First-principles data

| crystal | symmetry | theory | remark | result |
|---|---|---|---|---|
| Mo3B2(110)/MgO(100) stack, fit 2 | - | r2SCAN+rVV10 with HSE06 band edges | this method failed a lab check: a barrier's change between two metals on one substrate | electron barrier 2.67 eV; hole barrier 4.02 eV |
| BiGaGe7O18 | P-421m | DFT-HSE06 | - | density-of-states mass of the electrons in HSE06 0.63 mₑ; complexity factor of the electrons in HSE06 1.2; electron mass in HSE06, in the lightest direction 0.36 mₑ; electron mass in HSE06, in the heaviest direction 49.42 mₑ; least vertical distance from the electrons' band to the next, near its edge, in HSE06 2.19 eV; assured complexity factor of the electrons in HSE06 1.2 |
| HoTl(110)/LiCl(100) stack | - | r2SCAN+rVV10 with HSE06 band edges | this method failed a lab check: a barrier's change between two metals on one substrate; 4f levels left out | electron barrier 2.71 eV; hole barrier 5.18 eV |
| ZrTe2(0001)/CaF2(111) junction | - | r2SCAN+rVV10 | this method failed a lab check: work of separation | work of separation 0.302 J/m² |